DFT results

α-PbO2-type TiO2 with 1 Zn for Ti and 2 F for O in 16 formula units (lowest arrangement found, stress-free) was studied in HSE06 on r2SCAN+rVV10 geometries (remark: the same calculation in r2SCAN+rVV10 missed its lab check; these methods wrongly put other TiO2 phases below rutile; the α-PbO2-type cell's phonons weren't tested), where its E − E<sub>rutile</sub> equals 5.0 meV per formula unit.